First-principles data

At the vdW-DF-C09 level, InNbC2 (P63mc) (+2.4% biaxial strain in the (11-20) plane) (remark: doubtful) shows a conduction-band effective mass of 0.65 m₀.
According to DFT-LDA, RbOH (P21/m) has a conduction-band effective mass of 0.39 m₀.
According to WC, NaTlZn2F6 (Pmm2) has a conduction-band effective mass of 0.62 m₀.
At the WC level, LaPb2TaO6 (R-3) shows a conduction-band effective mass of 0.44 m₀.